Simulation summary

r²SCAN run on K2Ce(PO4)2 (space group P21/c) finished: electrons per atom (filled shells, P 3p) = 1.0, band centre from the valence band top (filled shells, P 3p) = -4.56 eV, electrons per atom (filled shells, O 2p) = 5.0, band centre from the valence band top (filled shells, O 2p) = -2.22 eV